Calculated properties

## ZrSSe, two-dimensional crystal, isotropic in-plane strain of +0.8%
WC+SOC results
hole mass (harmonic mean over directions): 0.184 m_e

## monoclinic CuBiCl₄ in No. 12
B3LYP results
calculated band gap: 1.99 eV

## trigonal Ga₃PAsSb in No. 156, at the lattice parameters of Al₃PAsSb
DFT (PBEsol) results
calculated band gap: 0.00 eV

## orthorhombic ordered Ge₀.₂₅Si₀.₇₅O₂ in No. 47, uniaxial [001] strain of -1.5%
DFT (PBEsol) results
lattice constant a: 2.746 Å
lattice constant b: 5.996 Å
lattice constant c: 5.942 Å
density: 4.836 g/cm³
mean distance to the nearest neighbour: 1.786 Å
shortest distance from Ge to its first shell of neighbours: 1.843 Å